crystal, case, theory, remark, shortest bond from adsorbate N to surface Rh [Å], longest N-H bond length within the adsorbate [Å]
NH3 adsorbed on Rh(111) already carrying 6.0 N adatoms per square nanometre, surface cell area 1.01 nm², rev-vdW-DF2, the layer has a lower arrangement that the search missed, 2.14, 1.03